Computed values

## Ag at the (10-11)[1-210] symmetric tilt grain boundary of hcp Ru, substituted for the most compressed Ru atom, one solute atom per 0.66 nm² of grain boundary
DFT (r2SCAN) results
remark: this method missed its lab check
dopant or impurity segregation energy, bulk Ru substitutional site as zero (negative if trapped): -0.17 eV

## Se on W's site in free-standing monolayer WSSe (Janus 2H)
hybrid DFT (HSE06) results
remark: may be a broken-symmetry spin state; such sites, shapes and spins missed their lab check
M_tot (spin only, q = 0): 0.0 μB

## Pca2₁ ZrO2 with 6.25% Ti on the cation sites, epitaxially strained to the (001) plane of the polar phase at +1% biaxial strain, in its own lowest-energy orientation, single Zr30Ti2O64 SQS
r²SCAN+rVV10 results
ECN(Ti): 5.4
mean bond distance of Ti to its bonded neighbours: 1.986 angstrom
ECN(Zr): 6.6
mean bond distance of Zr to its bonded neighbours: 2.145 angstrom
ECN(O): 3.3
mean bond distance of O to its bonded neighbours: 2.132 angstrom

## amorphous Ga-Zn oxide (Ga:Zn = 2:1), O atom (of a hydroxyl; neighbours Ga at 2.10 Å (which has 5 O), Ga at 2.10 Å (3 O), Ga at 2.13 Å (5 O); H at 1.010 Å; 1.01 Å from the defect) at interstitial H (charge -1; as a hydroxyl; nearest metals Ga at 2.4 Å, Ga at 2.4 Å, Ga at 2.5 Å, Ga at 2.5 Å and Ga at 2.6 Å)
LAK ΔSCF on r²SCAN geometries results
remark: a learned potential made the glass; metals trap two of the electrons, and in HSE06 such forms are almost never as stable as charge +1; without the cell's charged background, about 0.2 eV higher per unit of positive charge
O 1s BE shift vs. mean O BE of the defect-free film: 1.52 eV

## gas-phase reaction Al(CH3CH(CH3)O)(CH3)2 + SiH(NH2)3 → AlH(CH3CH(CH3)O)(CH3) + Si(CH3)(NH2)3, second reactant: a molecular model of a hydride on nitride; surface modeled: silicon nitride
PW6B95-D3(BJ)//ωB97X-D3(BJ) results
remark: not checked against measurements; another of the model's groups binds in the highest saddle, which may lie too low
activation enthalpy at 298 K relative to the separated reactants on the singlet surface: 26.4 kJ mol⁻¹

## amorphous 1:3:2 indium-gallium-zinc oxide, Ga atom (bonded to 4 O; 3.64 Å from the defect) at interstitial H (charge -1; as a hydroxyl; nearest metals Zn at 2.4 Å, In at 2.7 Å, Ga at 2.7 Å, Zn at 2.7 Å and In at 2.8 Å)
DFT (r2SCAN) results
remark: such values missed their lab check; a learned potential made the glass; metals trap two of the electrons, and in HSE06 such forms are almost never as stable as charge +1; includes a lasting rearrangement of the glass
⁷¹Ga C_Q: -13.9 MHz
electric-field-gradient (EFG) asymmetry η: 0.58

## gaseous CCl2BrI, name: bromodichloroiodomethane
ωB97M-V without VV10//ωB97X-D3(BJ) results
molecular dipole moment: 0.44 D

## adsorption system of SiH2 on hydroxylated ZrO2(-111) (monoclinic phase), 4.5 bridging OH nm^-2, adsorbed as the whole molecule, 0.75 per square nanometre
rev-vdW-DF2//r²SCAN+rVV10 results
remark: not checked against measurements; a bond of the surface opens
adsorption energy, defined as E(adsorbate/surface) − E(surface) − E(free adsorbate): -2.45 eV

## entrance-channel complex of the gas-phase RuCl2(CO)3 + BH3 → RuHCl(CO)3 + BH2Cl exchange reaction, multiplicity = 1
ωB97X-D3(BJ) results
entropy minus the summed entropies of the isolated reactants, all at 1 bar and 298 K: -143.7 J/(mol K)
d(Ru–B) of the additional bond between the reactants: 2.31 angstrom
Mayer bond index of the additional Ru–B bond joining the two reactants: 0.41
Σq_Hirshfeld (atoms of reactant 1): 0.02 e

## isolated slab with 6 metal-atom layers built from bulk P21/c ZrO2 in the (-111) orientation, clean surfaces, 1 Sr substituting for Zr and 1 O vacancy per 44 Å² cell, dopants in the subsurface (second) cation layer
r²SCAN+rVV10 results
remark: not checked against measurements
solution energy E_sol referenced to NaCl-type SrO and monoclinic ZrO2: 1.200 eV per Sr
vacuum-level step change ΔΔE_vac (doped minus undoped, dopant side minus opposite side): -0.17 eV

## SiOCH model surface of methylated a-SiO2 (2.8 Si-CH3/nm², 1.4 OH/nm²), tris(acetylacetonato)ruthenium adsorbed on a full inhibitor layer of acetic acid (bound by AcOH + OH* → C2H3O2* + H2O; 0.7 per nm²), in-plane cell area 1.45 nm²
r²SCAN+rVV10 results
remark: crowded by its periodic images; one patch of a glass that a learned potential made; the slab may have a lower form
d_min(O_molecule–H_surface): 2.41 angstrom
elevation of the precursor's Ru above the highest non-hydrogen atom of the undisturbed layer: 1.4 angstrom
net charge of the adsorbed molecule by Bader charge analysis: 0.01 e

## Ta(HCl)NCl2(ads) → TaNCl2(ads) + HCl(ads) on ε-TaN(10-11) (N termination)
harmonic transition-state theory on RPBE//rev-vdW-DF2 results
remark: freeing the products takes more than this barrier; no saddle was found on the path; a reactant or product has no intact minimum
log10 k_fwd (s⁻¹) at 200 °C: 12.8
log10 k_fwd (s⁻¹) at 300 °C: 12.9
log10 k_fwd (s⁻¹) at 400 °C: 13.0

## am-InGaZnO4, O atom (bonded to 2 In and 1 Zn at 1.93 to 2.12 Å), pristine structure from quench run 2
r²SCAN with semicore states results
remark: such values missed their lab check; a learned potential made the glass
¹⁷O quadrupolar coupling constant C_Q: 5.15 MHz

## F-substituted β-Si3N4(0001) (6.0 F/nm² and 6.0 NH/nm² before substitution, 1.3 N/nm² removed, 3 F added per N removed), 1.50 nm² slab cell
r²SCAN+rVV10 results
remark: a rebuilt layer, which a real surface needn't reach
mean Bader charge of added F bonded to 1 Si: -0.87 e
average F–Si distance for added F with 1 bonded Si neighbours: 1.583 angstrom

## adsorbed HCHO on Ir(111)
r²SCAN+rVV10//rev-vdW-DF2 results
remark: the same calculation in rev-vdW-DF2 missed its lab check on binding energies; some starts fell apart, so it may be short-lived
ΔG of adsorption at 200 °C and a pressure of 10 Pa, harmonic adsorbate model: 0.01 eV
ΔG of adsorption at 300 °C and a pressure of 10 Pa, harmonic adsorbate model: 0.28 eV
ΔG of adsorption at 400 °C and a pressure of 10 Pa, harmonic adsorbate model: 0.54 eV

## gaseous Ge(OMe)3, name: trimethoxogermanium
ωB97M-V//ωB97X-D3(BJ) results
weight of O-centered 2p orbitals in the vertical-ionization hole orbital: 40 %
weight of Ge-centered 4s orbitals in the vertical-ionization hole orbital: 24 %
weight of Ge-centered 4p orbitals in the vertical-ionization hole orbital: 24 %
weight of C-centered 2p orbitals in the vertical-ionization hole orbital: 4 %
r_rms of the orbital vacated on vertical ionisation: 1.8 angstrom

## hydroxylated HfO2 (monoclinic) (-111), 2.3 terminal + 2.3 bridging OH/nm^2, reaction OH* + MeSO3H → O3SMe* + H2O (surface group's replacement), in-plane supercell area 1.31 nm²
HSE06-D3(BJ)//r²SCAN+rVV10 results
remark: not checked against measurements; a more strongly bound state lies off this path
adsorption energy of the reactant before it reacts (negative values mean binding): -0.99 eV

## pristine (110) facet of Mo, ordered monolayer of the thiol C12H23F3S (R-SH → RS* + ½ H2, R = 12,12,12-trifluorododecyl), packing density 3.58 molecules/nm², 1 per supercell
rev-vdW-DF2 results
remark: this kind of calculation missed its lab check; such tilts were far too large
inclination of the molecular tails to the surface normal: 49 °

## the reaction SiFI* → SiF* + I* on Si-terminated NbSi2(10-12)
r²SCAN+rVV10//rev-vdW-DF2 results
remark: not checked against measurements
energy of reaction with all species adsorbed separately: -1.04 eV

## zinc-blende AlAs [F-43m], interstitial Fe, with the pure elements as reservoirs
rev-vdW-DF2 with HSE06 band edges results
remark: a lower state may be missing; not checked against measurements
E_form (E_F at midgap): 2.32 eV
lowest-formation-energy charge state at midgap: 1 e

## bare β-phase Ga2O3 (010) surface, reaction MoO2Cl2 → MoO2Cl* + Cl* (dissociative adsorption), in-plane supercell area 1.37 nm²
r²SCAN+rVV10 results
Mo-O bond length of the newly formed bond in the product: 1.80 angstrom
Cl-Ga bond length of the newly formed bond in the product: 2.26 angstrom

## Ge2Lu2Mg [P4/mbm, #127]
DFT (r2SCAN) results
unit cell dimension a: 7.100 angstrom
c-axis length: 4.138 angstrom

## Sb adatom on free-standing monolayer 2H-MoSe2
r²SCAN+rVV10 results
remark: not checked against measurements
neutral-state formation energy with the Sb chemical potential set to elemental solid Sb: 2.51 eV

## 5-layer stack of WS2 in AbA BcB CaC AbA BaB stacking, atomic planes listed from the bottom, A/B/C for anions and a/b/c for cations
r²SCAN+rVV10 results
remark: not checked against measurements
VBM at Γ relative to the vacuum level above: -5.366 eV
layer 1 character of the valence-band maximum (bottom layer = 1): 2 %
layer 2 character of the valence-band maximum (bottom layer = 1): 13 %
layer 3 character of the valence-band maximum (bottom layer = 1): 35 %
layer 4 character of the valence-band maximum (bottom layer = 1): 40 %
layer 5 character of the valence-band maximum (bottom layer = 1): 11 %